First-principles data

Crystal; Symmetry; System; Functional; Remark; Total magnetic moment per atom [Bohr magnetons per atom]
Ga5Mn2; -; (100) film, about 9 Å thick, with Sn for the outermost Ga; GGA-PBEsol; -; 0.6
CuGeO3; C2/m; sheet, 2 layers; rVV10; not the ground state; 0.2
AlPt3Fe2; Cmmm; -; vdW-DF-C09; -; 1.1
TaMn; Pm-3m; (110) surface, 6.4 Å film; DFT-LDA; -; 0.3
Ca2MnBr6; C2/m; -; optPBE-vdW; -; 0.6
NiCo2Ta; I-4m2; (100) surface, 3.6 Å film; HSE06 hybrid DFT; -; 0.8
CoRh4; R-3m; (10-11) surface, 9.2 Å film; GGA-PBEsol; -; 0.4
V2FePt3; Cmmm; (010) surface, 11.3 Å film; r2SCAN+rVV10; "not the ground state; doubtful"; 0.6
Ni2PtCo; I-4m2; (100) surface, 9.0 Å film; GGA-PBEsol; -; 0.9
MnAlSi; P4/nmm; (001) surface, 11.4 Å film; GGA-PBEsol; -; 0.6
NiPt4Fe4; I4/mmm; (110) surface, 11.4 Å film; HSE06 hybrid DFT; doubtful: the run may have ended in a false, metastable or unconverged electronic or spin state; 1.8
CrIr; P-6m2; (11-20) surface, 4.0 Å film; r2SCAN+SOC; -; 2.0
KOsOCl4; C2/m; sheet, 2 layers; HSE06+D3(BJ); doubtful; 0.1
NpSe3; P2_1/m; -; rVV10; -; 0.8
Fe5Mn3; R-3m; (11-20) surface, 6.1 Å film; GGA-PBEsol; doubtful: the cells may be in different spin or electronic states, so their differences needn't come from the stated change; 0.2
Cu2UGe2; I4/mmm; (100) surface, 4.0 Å film; BEEF-vdW; -; 0.5
GaIn5Co8Ru2; I4/mmm; -; r2SCAN meta-GGA; -; 0.8
ordered Mn2Ga0.5Al2.5; C2/m; (100) surface, 11.8 Å film; WC; -; 1.1
VRuIrGa; F-43m; (110) surface, 4.2 Å film; r2SCAN meta-GGA; -; 0.0
VS; P-6m2; (11-20) surface, 10.9 Å film; GGA-PBEsol; -; 0.2
PdFeLa2O6; R-3; (11-20) surface, 5.6 Å film; GGA-PBEsol; not the ground state; 0.4
Heusler Fe2MnGe; -; (110) surface, 6.0 Å film; r2SCAN meta-GGA; -; 2.0
PdMn2Hf3; P4/mmm; (101) surface, 9.0 Å film; AM05; -; 0.4
Ru2CoNi; P-6m2; -; r2SCAN meta-GGA; -; 0.2
KVH2Cl2; P4/mmm; -; HSE06 hybrid DFT; -; 0.3
MgVI4; P2/m; sheet, 2 layers; r2SCAN meta-GGA; -; 0.5
CuGdS2; P2_1/c; (100) surface, 12.5 Å film; HSE06 hybrid DFT; -; 1.8
NiPdF6; R-3; (10-10) surface, 7.1 Å film; BEEF-vdW; -; 0.2
NiCo2Ru; R3m; (11-20) surface, 6.3 Å film; GGA-PBEsol; -; 1.0
VRb2Se5; C2; (001) surface, 4.9 Å film; r2SCAN meta-GGA; not the ground state; 0.1
CoCu3Al5; I-4m2; (100) surface, 6.0 Å film; GGA-PBEsol; -; 0.0
VHfS2Se2; Cm; sheet, 2 layers; optPBE-vdW; -; 0.2